Simulation summary

When a stack of MoSe2, MoSe2 and WSe2 (bottom to top) in AbA BcB CaC stacking (sites lettered from the bottom, anions in capitals, strained to a common lattice) is calculated with LDA (remark: not checked against measurements; the LDA lacks long-range dispersion), the interlayer binding energy per interface is 12.84 meV/Å².
When an In atom (neighbours O at 2.12, 2.18, 2.20, 2.20, 2.21 and 2.30 Å; nearest metal Zn at 3.11 Å; 6.17 Å from the defect) at an O vacancy holding one H (charge 0; as H on metal; the missing O was bonded to 1 In and 2 Ga; nearest metals Ga at 1.9 Å, In at 2.1 Å, Ga at 2.6 Å, Zn at 2.7 Å and In at 3.3 Å) in amorphous In-Ga-Zn oxide (In:Ga:Zn = 1:2:1) is calculated with HSE06 on r²SCAN geometries (remark: not checked against measurements; a learned potential made the glass; this method's Ga and In couplings were 30 to 70% too small in two measured radicals; the isotropic part lacks core polarization; this form is never the stable one in HSE06), the ¹¹⁵In hyperfine tensor average (Axx + Ayy + Azz)/3 is 46.3 MHz, the A_min(¹¹⁵In) (hyperfine principal value of smallest magnitude) is 44.0 MHz, the intermediate-magnitude principal value of the ¹¹⁵In hyperfine tensor is 44.2 MHz and the largest-magnitude eigenvalue of the In-115 hyperfine matrix is 50.7 MHz.
When the reaction 3 Mo(PF3)6(g) + 1/3 Si3H8(g) → Mo3Si(s) + 18 PF3(g) + 4/3 H2(g) is calculated with optB88-vdW//rev-vdW-DF2 (remark: this method missed its lab check, putting depositions too far uphill), the ZPE-uncorrected reaction energy (electronic energies only) is 8.21 eV, the Gibbs free energy of reaction at 200 °C and 1 bar partial pressure of each gas is -5.45 eV, the Gibbs free energy of reaction at 300 °C and 1 bar partial pressure of each gas is -8.01 eV and the Gibbs free energy of reaction at 400 °C and 1 bar partial pressure of each gas is -10.53 eV.
When Sc-doped wurtzite GaN with Sc on 33.3% of cation sites, filling adjacent (0001) planes one after another (fully relaxed Ga32Sc16N48 supercell) is calculated with r2SCAN (remark: the same calculation in r2SCAN+rVV10 missed its lab check), the high-frequency dielectric constant perpendicular to the c axis is 5.83 and the ε∞,∥ is 5.80.